| crystal | space group | case | theory | remark | result |
|---|---|---|---|---|---|
| Ga<sub>6</sub>YLu | P6<sub>3</sub>/mmc | - | r2SCAN, for the best-conducting or the mean polarisation | above a zero of ε1 at 0.95 eV that is too damped to count | lowest plasmon energy for the most conductive or the average polarisation 14.33 eV |
| Hg<sub>2</sub>MgSe<sub>3</sub> | Cc | - | DFT-HSE06 | - | formation energy from the elements -0.7 eV/atom |
| Pd<sub>7</sub>Nb | Cmmm | (110) facet | DFT-r2SCAN | - | work function Φ 4.6 eV |
| HgAg<sub>2</sub>GeSe<sub>4</sub> | I-4 | - | r2SCAN+rVV10 | - | volume per atom 26 A^3/atom |
| ZnSc<sub>2</sub>Ge<sub>2</sub> | P4/mbm | - | DFT-r2SCAN | - | ρ(300 K) for 8 nm × 8 nm wire (r2SCAN, SOC-corrected where applicable) 61.5 uOhm cm; r2SCAN Drude scattering time τ of electrons at room temperature, including any SOC correction 13.2 fs; electron-phonon resistivity at 77 K in the Ziman approximation 5.80 uOhm cm; ħω_p (r2SCAN, incl. any SOC correction) 3.10 eV; phonon-limited TCR at room temperature (r2SCAN, including any SOC correction) 0.367 % per K; maximum-to-minimum directional resistivity ratio from r2SCAN with any spin-orbit coupling correction 1.13 |
| Cu<sub>2</sub>SrGeSe<sub>4</sub> | Ama2 | - | r2SCAN+rVV10 | - | max. principal κ<sub>L</sub> (300 K, BTE, r2SCAN) 1.72 W/m-K |
| MnMg<sub>2</sub>BiO<sub>6</sub> | P1 | - | r2SCAN+U | - | formation energy from the elements -2.1 eV/atom |
| MoNbS<sub>4</sub> | R3m | - | rev-vdW-DF2 | - | calculated density 4.77 g/cm3; signed distance to the hull of all other phases (positive above) 15 meV atom⁻¹; electronic DOS g(E<sub>F</sub>) 0.43 per eV per atom |
| Ni2TiIn | Fm-3m | - | DFT-r2SCAN | - | volume per atom 14 A^3/atom |
| InPdLa | P-62m | - | r2SCAN+rVV10 | - | magnetic moment per atom 0.0 μB per atom |
| Ru<sub>2</sub>TaSc | Fm-3m | gap: HSE06, wavelength: 365, period: 100, width: 30, height: 200 | r2SCAN, with independent particles | - | index of refraction of the film at 365 nm 3.74; extinction coefficient k of the film at 365 nm 2.96 |
| ZnMg<sub>2</sub>O<sub>3</sub> | Immm | (130) facet | DFT-r2SCAN | - | ionization potential (IP) 5.0 eV |